| Crystal | Symmetry | Theory | Result |
|---|---|---|---|
| hexagonal Gd7Pt3 | P63mc | DFT (r2SCAN) | states at Fermi level with spin-orbit coupling 0.67 per eV per atom |
| orthorhombic Y2Ir | Pnma | DFT (r2SCAN) | states at Fermi level with spin-orbit coupling 1.00 per eV per atom; cohesive energy with spin-orbit coupling 5.58 eV/atom |
| tetragonal Y2TiPt4Si3 | P-4m2 | DFT (r2SCAN) | states at Fermi level with spin-orbit coupling 0.76 per eV per atom; cohesive energy with spin-orbit coupling 5.90 eV/atom |
| Ba5Pt2 | C2/c | DFT (r2SCAN) | states at Fermi level with spin-orbit coupling 0.72 per eV per atom |
| orthorhombic Mg4TiAu5 | Pmmm | DFT (r2SCAN) | states at Fermi level with spin-orbit coupling 0.37 per eV per atom |
| trigonal Hf2Ni3CuIn2 | P3m1 | DFT (r2SCAN) | states at Fermi level with spin-orbit coupling 0.42 per eV per atom |
| BaMgAu4Ga2 | R-3m | DFT (r2SCAN) | states at Fermi level with spin-orbit coupling 0.41 per eV per atom |
| monoclinic Ba6IrBi2 | P21/c | r2SCAN+rVV10 | states at Fermi level with spin-orbit coupling 0.33 per eV per atom |
| tetragonal CeAuSb2 | P4/nmm | r2SCAN+rVV10 | states at Fermi level with spin-orbit coupling 0.48 per eV per atom |
| tetragonal Sr2Au4In2Ga | I4/mmm | DFT (r2SCAN) | states at Fermi level with spin-orbit coupling 0.34 per eV per atom |
| tetragonal SrMgGaSn2 | I-4m2 | DFT (r2SCAN) | states at Fermi level with spin-orbit coupling 0.32 per eV per atom |
| Mg6Ir3Zn | C2/m | DFT (r2SCAN) | states at Fermi level with spin-orbit coupling 0.38 per eV per atom; cohesive energy with spin-orbit coupling 3.39 eV/atom |
| tetragonal Ba2Pd4AgSn3 | P-4m2 | DFT (r2SCAN) | states at Fermi level with spin-orbit coupling 0.54 per eV per atom |
| Ba2ScAg3Sb4 | P-4m2 | r2SCAN+rVV10 | states at Fermi level with spin-orbit coupling 0.44 per eV per atom |
| orthorhombic BaSrAu4 | Immm | DFT (r2SCAN) | states at Fermi level with spin-orbit coupling 0.30 per eV per atom |
| tetragonal CsKYb2P2 | P4mm | r2SCAN+rVV10 | states at Fermi level with spin-orbit coupling 0.79 per eV per atom |
| ScAuAs2 | P4/nmm | DFT (r2SCAN) | states at Fermi level with spin-orbit coupling 0.32 per eV per atom |
| orthorhombic WB2 | Pmmn | DFT (r2SCAN) | states at Fermi level with spin-orbit coupling 0.13 per eV per atom; cohesive energy with spin-orbit coupling 7.01 eV/atom |
| monoclinic Zr3Pd2Pt | P21/m | DFT (r2SCAN) | states at Fermi level with spin-orbit coupling 0.66 per eV per atom |
| ThFe5 | P6/mmm | DFT (r2SCAN) | states at Fermi level with spin-orbit coupling 0.65 per eV per atom |
| tetragonal Hf2Ni2Ir4B | I4/mmm | DFT (r2SCAN) | states at Fermi level with spin-orbit coupling 0.43 per eV per atom; cohesive energy with spin-orbit coupling 6.67 eV/atom |
| Ca6IrZn | Amm2 | DFT (r2SCAN) | states at Fermi level with spin-orbit coupling 0.69 per eV per atom; cohesive energy with spin-orbit coupling 2.75 eV/atom |
| rhombohedral La8CoIr3 | R-3m | r2SCAN+rVV10 | states at Fermi level with spin-orbit coupling 0.94 per eV per atom; cohesive energy with spin-orbit coupling 5.32 eV/atom |
| hexagonal Y3SnN2 | P63/mmc | DFT (r2SCAN) | states at Fermi level with spin-orbit coupling 0.20 per eV per atom |
| monoclinic Zr2IrGe | P21/m | DFT (r2SCAN) | states at Fermi level with spin-orbit coupling 0.75 per eV per atom |
| tetragonal Mg4GaSn | P4/mmm | DFT (r2SCAN) | states at Fermi level with spin-orbit coupling 0.36 per eV per atom |
| tetragonal Ba2Au3In4Ge | P-4m2 | DFT (r2SCAN) | states at Fermi level with spin-orbit coupling 0.53 per eV per atom |
| MgTaCoRu | F-43m | DFT (r2SCAN) | states at Fermi level with spin-orbit coupling 0.17 per eV per atom; cohesive energy with spin-orbit coupling 5.23 eV/atom |
| hexagonal Sr2IrIn3 | P63/mmc | DFT (r2SCAN) | states at Fermi level with spin-orbit coupling 0.44 per eV per atom |
| Hf10FeSb5 | I422 | DFT (r2SCAN) | states at Fermi level with spin-orbit coupling 0.63 per eV per atom |
| Nb3WTe7Se | R3m | r2SCAN+rVV10 | states at Fermi level with spin-orbit coupling 0.32 per eV per atom |
| La10Sn3Ge3 | P-62m | DFT (r2SCAN) | states at Fermi level with spin-orbit coupling 0.68 per eV per atom |